Simulation summary

| Crystal | Space group | Functional | Highest principal refractive index at 1310 nm |
|---|---|---|---|
| KBePO4 | Pna21 | r²SCAN with the gap of HSE06, with independent particles | 1.56 |